DFT results

We ran PBEsol+D3(BJ) on As3In7P4 in #8 (-1.2% biaxial strain in the (001) plane) and found that its energy relative to the unstrained cell is 2.965 meV/atom and its mean in-plane stress, positive in tension is -1.534 GPa. We ran EAM (force field) on hexagonal Mg2Ni in #180 (+0.75% biaxial strain in the (10-10) plane) and found that its energy relative to the unstrained cell is 0.509 meV/atom and its mean in-plane stress, positive in tension is 0.552 GPa.